DFT results

Ga3In5P4As4 (Cm) / B3LYP (remark: doubtful: it includes the strain energy of another functional's geometry) / mixing energy relative to In2PAs and Ga2PAs in the Pmc21 structure: 23.00 meV per atom